Calculated properties

r²SCAN+rVV10 gives Cs₂RbAg₃P₂ in R3̄m, #166 an electrons per atom (filled shells, Cs 5p) of 6.0, a band centre from the valence band top (filled shells, Cs 5p) of -8.86 eV, an electrons per atom (filled shells, Rb 4p) of 6.0, a band centre from the valence band top (filled shells, Rb 4p) of -12.39 eV, an electrons per atom (filled shells, Ag 4d) of 9.8 and a band centre from the valence band top (filled shells, Ag 4d) of -3.86 eV.
r²SCAN predicts that ordered BaIn₃.₅Ga₀.₅ in P4̄m2, #115 has a unscreened plasma energy of free electrons of 3.90 eV, a least unscreened plasma energy over polarisations of 2.64 eV, a lowest plasmon of 10.63 eV, a plasmonic quality −ε1/ε2 at 633 nm of 0.03, a sunlight absorbed by an opaque piece of 37 % and a daylight through a 10 nm film of 17 %.